HSE run on Zr3Pt4Sb4 [I-42m], neutral v_Pt, simulation box of 33 atoms finished: theoretical widest gap near the Fermi level = 1.016 eV, theoretical gap between filled and empty levels = 1.016 eV